{"compound": "GeSc2Se2Te2", "space_group": "Imm2", "system": "-3.6% uniaxial strain along [001]", "method": "PET-OMAD-S (machine-learned potential)", "energy relative to the unstrained structure [meV atom⁻¹]": 15.10, "longitudinal stress in uniaxial tension (+) or compression (−) [GPa]": -5.575}
{"compound": "ordered Sn0.5Ge0.5", "space_group": "I-4m2", "system": "+1% uniaxial strain along [110]", "method": "PET-MAD-S 1.6 (machine-learned potential)", "energy relative to the unstrained structure [meV atom⁻¹]": 0.648, "longitudinal stress in uniaxial tension (+) or compression (−) [GPa]": 0.906}
{"compound": "HgZnSSe", "space_group": "R3m", "system": "+3% biaxial strain in the (0001) plane", "method": "DFT-r2SCAN", "energy relative to the unstrained structure [meV atom⁻¹]": 13.87, "average in-plane stress (tensile positive) [GPa]": 2.978}
{"compound": "BaSrTi2O6", "space_group": "I4mm", "system": "+2% uniaxial strain along [100], other dimensions held", "method": "PET-OMAD-S+D3(BJ) (machine-learned potential)", "energy relative to the unstrained structure [meV atom⁻¹]": 4.907, "longitudinal stress in uniaxial tension (+) or compression (−) [GPa]": 6.394}
{"compound": "SnHfSr2O6", "space_group": "I4/m", "system": "+2% uniaxial strain along [110]", "method": "WC", "energy relative to the unstrained structure [meV atom⁻¹]": 3.896, "longitudinal stress in uniaxial tension (+) or compression (−) [GPa]": 4.571}
{"compound": "HfTiCN", "space_group": "R3m", "system": "+3% uniaxial strain along [0001], other dimensions held", "method": "PET-OMAD-S (machine-learned potential)", "energy relative to the unstrained structure [meV atom⁻¹]": 12.60, "longitudinal stress in uniaxial tension (+) or compression (−) [GPa]": 12.40}
{"compound": "Sb2S3", "system": "free-standing 2D crystal, +0.5% biaxial strain in its plane", "method": "PET-OMat-S (machine-learned potential)", "energy relative to the unstrained structure [meV atom⁻¹]": 0.337, "mean in-plane 2D stress (positive = tensile) [N/m]": 0.399}
{"compound": "WTeMo2O12", "space_group": "P4", "system": "-0.75% biaxial strain in the (100) plane", "method": "PET-OMat-S (machine-learned potential)", "energy relative to the unstrained structure [meV atom⁻¹]": 1.367, "average in-plane stress (tensile positive) [GPa]": -2.163}
{"compound": "HfSnS4", "space_group": "P2/m", "system": "+3% biaxial strain in the (100) plane", "method": "PBE+D3(BJ)", "energy relative to the unstrained structure [meV atom⁻¹]": 16.03, "average in-plane stress (tensile positive) [GPa]": 3.856}
{"compound": "hexagonal LiO", "space_group": "P63/mmc", "system": "-1.5% biaxial strain in the (0001) plane", "method": "PET-OMat-S (machine-learned potential)", "energy relative to the unstrained structure [meV atom⁻¹]": 2.721, "average in-plane stress (tensile positive) [GPa]": -3.676}
{"compound": "mohite (SnCu2S3)", "system": "-2.4% biaxial strain in the (001) plane", "method": "DFT-PBE", "energy relative to the unstrained structure [meV atom⁻¹]": 10.00, "average in-plane stress (tensile positive) [GPa]": -3.163}
{"compound": "HfZr2TiO8", "space_group": "Pm", "system": "-1.5% biaxial strain in the (001) plane", "method": "SevenNet-l3i5+D3(BJ) (machine-learned potential)", "energy relative to the unstrained structure [meV atom⁻¹]": 0.252, "average in-plane stress (tensile positive) [GPa]": -0.623}
{"compound": "orthorhombic MgSiN2", "space_group": "Pna21", "system": "-1% uniaxial strain along [100]", "method": "DFT-PBE", "energy relative to the unstrained structure [meV atom⁻¹]": 0.844, "longitudinal stress in uniaxial tension (+) or compression (−) [GPa]": -2.399}
{"compound": "Bi3Sr4", "space_group": "I-43d", "system": "+2.4% uniaxial strain along [111]", "method": "DFT-PBE", "energy relative to the unstrained structure [meV atom⁻¹]": 1.725, "longitudinal stress in uniaxial tension (+) or compression (−) [GPa]": 0.630}
{"compound": "ZnPtNbY", "space_group": "Pm", "system": "+1% biaxial strain in the (001) plane", "method": "CHGNet 0.3.0 (machine-learned potential)", "remark": "doubtful: it relaxed to a cell whose proportions differ from the given one's by over 8%", "energy relative to the unstrained structure [meV atom⁻¹]": 1.794, "average in-plane stress (tensile positive) [GPa]": 1.370}
{"compound": "hexagonal GeO2", "system": "-0.75% uniaxial strain along [1-100]", "method": "WC", "energy relative to the unstrained structure [meV atom⁻¹]": 0.086, "longitudinal stress in uniaxial tension (+) or compression (−) [GPa]": -0.288}
{"compound": "ordered In1.5Al0.5O3", "space_group": "R3", "system": "-1.2% biaxial strain in the (0001) plane", "method": "MACE-MPA-0 (machine-learned potential)", "energy relative to the unstrained structure [meV atom⁻¹]": 3.802, "average in-plane stress (tensile positive) [GPa]": -4.317}
{"compound": "In3P2As", "space_group": "I-4m2", "system": "+1.6% biaxial strain in the (100) plane, other dimensions held", "method": "PET-OMat-S (machine-learned potential)", "energy relative to the unstrained structure [meV atom⁻¹]": 5.550, "average in-plane stress (tensile positive) [GPa]": 1.951}
{"compound": "MoZrP", "space_group": "P-62m", "system": "-1.6% biaxial strain in the (0001) plane", "method": "optB88-vdW", "remark": "doubtful: it includes the strain energy of another functional's geometry", "energy relative to the unstrained structure [meV atom⁻¹]": 29.89}
{"compound": "L10 FeNi", "space_group": "P4/mmm", "system": "+2% biaxial strain in the (001) plane, other dimensions held", "method": "EAM (force field)", "energy relative to the unstrained structure [meV atom⁻¹]": 16.04, "average in-plane stress (tensile positive) [GPa]": 11.50}
{"compound": "Li9Ge4", "space_group": "P63/mmc", "system": "+3.38% shear strain between [1-100] and [11-20]", "method": "PET-OMAD-S (machine-learned potential)", "energy relative to the unstrained structure [meV atom⁻¹]": 1.095, "shear component of the stress tensor [GPa]": 0.682}
{"compound": "ordered Si0.5Sn0.5", "space_group": "Imm2", "system": "+2.4% biaxial strain in the (001) plane", "method": "PW91", "energy relative to the unstrained structure [meV atom⁻¹]": 9.312, "average in-plane stress (tensile positive) [GPa]": 2.092}
{"compound": "Sr2TiNbO6", "space_group": "P4/mmm", "system": "+4.5% shear strain between [110] and [001]", "method": "MACE-MPA-0 (machine-learned potential)", "energy relative to the unstrained structure [meV atom⁻¹]": 6.313, "shear component of the stress tensor [GPa]": 3.487}
{"compound": "BaSrHfTiO6", "space_group": "F-43m", "system": "-2.4% biaxial strain in the (001) plane, other dimensions held", "method": "DFT-PBEsol", "remark": "doubtful", "energy relative to the unstrained structure [meV atom⁻¹]": 23.32}